According to r²SCAN, CoNi4Cu (space group P4/mmm) has a ΔEf of 0.02 eV per atom. At the PET-OMAD-S (machine-learned potential) level, tetragonal Ag₂Ca₃ (space group P4/mbm) shows a ΔEf of -0.27 eV per atom.